Task: estimate the PET-OMat-S (machine-learned potential) result for HfMn2P2 (I4/mmm).
Answer: cell volume per atom 13.1 Å^3/atom

Task: estimate the MVS result for Cu2InSeS2 (Cc).
Answer: density of states within about 0.4 eV of the Fermi energy 0.488 states/eV per atom

Task: estimate the r²SCAN result for Ti3Pd4In2 (P-3m1).
Answer: E_f -0.57 eV atom⁻¹

Q: What does GGA-PBEsol give for Li substituting for V in L10 VIr (P4/mmm) (1 in 16)?
A: The unit-cell edge length a is 2.728 angstrom, the cell parameter along the c axis is 3.599 angstrom, the average distance from the dopant site to its 12 nearest neighbors is 2.676 angstrom and the atomic volume change ΔΩ/Ω_0 is -0.407 %.